{"compound": "m-ZrO2", "system": "Ti-O pair (Ti_{Zr}–O_{i}), charge +1, spin 1/2, about C1 symmetry, nucleus: Zr with 8 O at 2.05 to 2.78 Å, 2.78 Å from the atom with the most spin", "method": "DD-PBE0 on HSE06 geometries", "quadrupole interaction constant eQV_zz/h for zirconium-91 [MHz]": -39.5, "atomic spin population (Voronoi partitioning) [electrons]": -0.004}